Computed values

## Pb4Bi in R-3m
optB86b-vdW results
crystal density: 11.12 g/cm³
energy above the convex hull of competing phases: 26 meV atom⁻¹
DOS at the Fermi level: 0.54 per eV per atom

## GeHfO5Sr in C2/c
Boltzmann equation in the hybrid HSE06 results
wave-like tunneling fraction of κ_L at 300 K from the Boltzmann transport equation with HSE06: 13.05 %
HSE06 anisotropy ratio (max/min) of the lattice thermal conductivity at 300 K: 1.57
HSE06 lattice thermal conductivity along the least conductive direction at 300 K: 2.45 W/m-K
mean fractional phonon linewidth ⟨Γ/ω⟩ at T = 300 K from HSE06: 3.0 %
HSE06-BTE ⟨κ_l⟩ at 300 K: 2.94 W/m-K

## As4Hg2SiSn in I-4, temperature: 300
Boltzmann equation in PET-MAD, on a structure that the potential relaxed and DFT didn't results
remark: without scattering by electrons
κ_lat along the b axis at 300 K from the phonon Boltzmann equation with a machine-learned potential: 2.08 W/m-K
lattice thermal conductivity along the c axis at 300 K (BTE, MLIP): 2.07 W/m-K

## La2ZrS5 in Pnma
HSE results
calculated band gap: 1.87 eV

## AlBiCdTe in R3m
GGA-PBEsol results
magnetic moment per atom: 0.00 μB/atom

## GaNTiV in P6_3mc
r²SCAN results
volume per atom: 12.3 Å^3/atom

## CdGa4P4S in R3m
HSE06+D3 results
volume per atom: 20.5 Å^3/atom

## SrScSi4N7 in P63mc
r²SCAN results
volume per atom: 11.1 Å^3/atom

## lithium zinc orthogermanate in Pc
r²SCAN results
volume per atom: 10.8 Å^3/atom

## HfMoSb4 in Cm, (10-1) surface
LDA results
surface energy γ: 0.96 J m⁻²

## LiPd3In4 in R-3m
anisotropic Eliashberg theory in r2SCAN results
anisotropic Eliashberg T_c (r2SCAN): 1.0 K

## AlInS4Zn in I-4
HSE results
calculated band gap: 3.29 eV

## BeSe4Zn3 in I-42m, bands: hse06, direction: fastest, kelvin: 300, field: 100, length: 50
ensemble Monte Carlo (on r2SCAN's valleys corrected by HSE06) results
peak electron drift velocity: 1.83 10⁷ cm/s
electric field to reach 90% of the maximum electron drift velocity: 32 kV/cm
threshold field E_th for peak electron velocity: 41 kV/cm
(v_peak − v_d(2E_peak))/v_peak for electrons: 36 %
electron drift velocity v_d at E = 100 kV/cm: 1.03 10⁷ cm/s
mean electron energy ⟨E⟩ (F = 100 kV/cm): 0.795 eV

## CrGeLiO4 in P4_122
r²SCAN results
largest atomic magnetic moment: 2.40 Bohr magnetons
μ_0M_s: 0.00 T
energy of the lowest non-ferromagnetic order relative to the ferromagnetic state: -26 meV per magnetic atom

## BFe2Si2Y2 in C2/m
r²SCAN results
ω_p,mid/ω_p,max (principal values): 0.77
flat-surface absorptance averaged over the solar spectrum: 51 %
visible light transmittance of a film 200 nm thick: 0.00 %
localized surface plasmon resonance quality factor −ε_1/ε_2 at 555 nm: 0.00
reflectance R at λ = 555 nm: 47 %
555 nm reflectivity contrast between light polarizations: 6 points

## FeSbTi in F-43m, gap: HSE06
r2SCAN+rVV10, with independent particles results
absorber thickness for OD = 3 at λ = 193 nm: 52 nm
n (film, λ = 193 nm): 1.63
imaginary refractive index k of the film at 193 nm: 2.06

## AsFeTi in P-62m
r2SCAN, from the Fermi surface results
average Drude plasma frequency: 1.71 eV

## Y4O4S3 in Amm2
r2SCAN with independent particles and HSE06's gap, at 589 nm results
birefringence at 589 nm (if below the direct band gap): 0.600
real part of the refractive index at 589 nm (provided the direct gap exceeds the photon energy): 2.40

## Al3Pa2Zn in P6_3/mmc
r²SCAN results
crystal density: 8.72 g/cm³
energy above the convex hull of competing phases: -9 meV atom⁻¹
atomisation energy per atom: 4.47 eV atom⁻¹
DOS at the Fermi level: 0.82 per eV per atom

## Ag2S3Si in Cmc2_1
HSE results
calculated band gap: 2.43 eV

## AlNi4Zr5 in P4/m
G₀W₀@r2SCAN results
τ_e at 2 eV (G₀W₀): 5.1 fs
hot-electron inelastic mean free path at 2 eV calculated with G0W0: 1.2 nm
hot-electron inelastic mean free path at 5 eV calculated with G0W0: 0.4 nm
G0W0 quasiparticle lifetime of holes 2 eV below the Fermi level: 7.3 fs
hole IMFP at 2 eV (G0W0): 0.7 nm

## Ag3InZn in P-1
r²SCAN results
minimum over directions of the r2SCAN phonon-limited resistivity ρ at 300 K: 7.56 μΩ cm

## AlGaP2 in P-4m2
r²SCAN results
magnetic moment per atom: 0.00 μB/atom

## ZnO in Fm-3m, temperature: 300, mass of: Zn, mass: 24.3
Boltzmann equation in PET-MAD, on a structure that the potential relaxed and DFT didn't, with Zn's mass set to 24.3 results
average lattice thermal conductivity at 300 K from the Boltzmann transport equation (machine-learned potential, mass of one element changed): 20.25 W/m-K
maximum directional κ_lat at T = 300 K from the phonon BTE with an ML potential and an artificial mass for one element: 20.25 W/m-K
lattice thermal conductivity along the least conductive direction at 300 K (BTE, machine-learned potential, atomic mass of one element changed): 20.25 W/m-K
ratio of maximum to minimum directional lattice thermal conductivity at 300 K from the Boltzmann transport equation with a machine learning potential and a modified atomic mass for one element: 1.00
MLIP-BTE mean phonon thermal conductivity κ_ph at 300 K with no isotopic disorder and the atomic mass of one element replaced: 20.71 W/m-K
mean frequency-normalised phonon broadening at 300 K from Boltzmann transport using an ML force field with one element's atomic mass artificially changed: 3.50 %